Computed values

Formula & Symmetry & Theory & Formation energy from the elements [eV per atom] \\
\hline
BaBiSb & Cmcm & r2SCAN+rVV10 & -0.8 \\
KFe(SeO$_4$)$_2$ & R-3 & r2SCAN+U & -1.2 \\
Na$_2$LiCrF$_6$ & P2$_1$/c & r2SCAN+U & -3.1 \\
Cs2IBr8 & P-1 & r2SCAN+rVV10 & -0.8 \\